LAK on r2SCAN geometries gives an O atom (bonded to 1 In, 1 Ga and 1 Zn; 2.82 Å from the defect) at an O vacancy (charge 0; the missing O was bonded to 2 In and 1 Zn; nearest metals Zn at 1.7 Å, In at 1.9 Å, In at 2.4 Å, Zn at 2.9 Å and Zn at 3.1 Å) in melt-quenched amorphous InGaZnO4 (quench rate 270 K/ps) (remark: such values missed their lab check; a learned potential made the glass) a ¹⁷O NMR quadrupolar coupling parameter C_Q of 4.89 MHz.